NiRhCu4 in P4/mmm, No. 123 by DFT-r2SCAN → mean atoms-in-molecules (AIM) basin volume for Ni 11.3 Å3, mean atoms-in-molecules (AIM) basin volume for Rh 14.7 Å3, mean atoms-in-molecules (AIM) basin volume for Cu 11.1 Å3
HfMoGa2 in Pnma, No. 62 by DFT-r2SCAN → interband contribution to ε_2 at 3 eV 21, interband contribution to ε_2 at 5 eV 12